Calculated properties

[SevenNet-0 (machine-learned potential)] SrBiO2Br [P21/m], (110) surface, 10.8 Å film: surface energy per unit area = 0.34 J/m2
[PBEsol] Tl2HgSnTe4 [I-42m], (100) surface, 4.2 Å film: E_vac − E_VBM = 4.98 eV
[MEAM (force field)] Cr3Mn4 [I4/mmm]: Hill-averaged shear modulus G_H = 64.96 GPa, isotropic Young's modulus in the Voigt–Reuss–Hill (VRH) scheme = 170.6 GPa, elastic stiffness constant C11 = 233.0 GPa, elastic stiffness constant C12 = 95.58 GPa, elastic stiffness constant C13 = 129.4 GPa, elastic stiffness constant C33 = 195.3 GPa
[SOGGA] L12 Ni3Ge [Pm-3m], tin dopant on a germanium site (SnGe), 1-in-8 replacement: electronic density of states near the Fermi level (within about 0.4 eV) = 0.705 states/eV per atom
[mBEEF] PdNi6 [R-3m]: electronic density of states near the Fermi level (within about 0.2 eV) = 1.065 states/eV per atom, spin polarisation in the vicinity of the Fermi level = -71.69 %, highest spin moment of any atom = 0.840 Bohr magnetons
[HSE06] BeHg5Te6 [Cm], gold dopant on a mercury site (AuHg) (site 1 of 3), 1-in-15 replacement: computed widest band gap in the vicinity of the Fermi level = 0.343 eV, computed gap between the highest occupied and lowest unoccupied levels = 0.000 eV
[LDA] Ba3Zr2TaO9 [P-3m1], neutral O vacancy (next to 2 Zr), 30-atom cell, from the pure elements (remark: doubtful: it includes the strain energy of another functional's geometry): formation energy E_f = 7.26 eV
[r2SCAN] SbSeCl [P3m1], nanosheet, 3L (remark: doubtful): E_vac − E_VBM = 4.42 eV
[HSE06] Ti6CuTeSe [P-6]: electronic density of states near the Fermi level (within about 0.4 eV) = 0.440 states/eV per atom, mixing enthalpy with respect to P-62m Ti6CuTe2 and P-62m Ti6CuSe2 = 4.937 meV per atom
[HSE06] Au2Ga5, (001)-oriented film, slab thickness of about 10 Å, indexed in the ordered cell, Au atoms nearest the surface replaced with Hg: WF = 4.17 eV
[LAK] La2Rh3PdSn2 [P3m1], indium dopant on a tin site (InSn) (next to 3 Pd and 3 Rh), 1-in-8 replacement (remark: doubtful: it includes the strain energy of another functional's geometry): ΔE_sub = 0.21 eV
[MACE-MPA-0 (machine-learned potential)] B3 magnesium sulfide, neutral sulfur self-interstitial (S_i), 54-site supercell, μ_Mg at the Mg-rich limit: formation energy E_f = 4.41 eV
[PBEsol] Ca2Cu4ZnGe3 [P-4m2], neutral carbon interstitial (C_i), calculated in a cell of 30 atoms: electronic density of states near the Fermi level (within about 0.4 eV) = 0.372 states/eV per atom
[r2SCAN] Pt4Al3In3 [Cm]: crystallographic density D_x = 11.17 g cm⁻³, mean NN distance = 2.638 Å, lattice constant a = 13.32 Å, lattice parameter b = 4.330 Å, cell parameter along the c axis = 7.531 Å, β (conventional cell) = 124.3 deg
[GAM] HgP2(100) [Pna21], 9.8-Å-thick slab: computed smallest direct gap = 1.592 eV
[TM] In3Se4 [R-3m], calcium dopant on an indium site (CaIn) (3-fold site), 1-in-12 replacement (remark: doubtful): electronic density of states near the Fermi level (within about 0.4 eV) = 0.180 states/eV per atom
[r²SCAN+rVV10] BaNi3Zn2 [P6/mmm], gallium dopant on a zinc site (GaZn), doped with 8.33% gallium: electronic density of states near the Fermi level (within about 0.4 eV) = 0.465 states/eV per atom
[PET-OMAD-S (machine-learned potential)] Ba3Pd2Ga2(100) [Immm], 8.7-Å-thick slab: surface energy per unit area = 0.57 J/m2
[HSE06] rhombohedral KNbO3 [R3m], Zn substituting for Nb, 1 in 7 (remark: doubtful: it includes the strain energy of another functional's geometry): ΔE_sub = 12.36 eV
[r2SCAN] ZrHgS2 [R-3m]: computed bandgap = 0.39 eV
[LDA] RuAsSe [P21/c], (001) surface, 5.7 Å film: computed bandgap = 0.00 eV
[r²SCAN+D3(BJ)] Cu2SnCl6 [R3], nanosheet, 1-layer slab: cleaving energy = 0.26 J/m2
[HSE12s] ReAgF6 [R-3], Tc substituting for Re, 1 in 4: total spin magnetic moment of the cell = 8 Bohr magnetons, highest spin moment of any atom = 1.950 Bohr magnetons
[PBEsol] NbGeTe4, neutral missing germanium atom (VGe) in a sheet, calculated in a cell of 36 atoms: electronic density of states near the Fermi level (within about 0.4 eV) = 0.387 states/eV per atom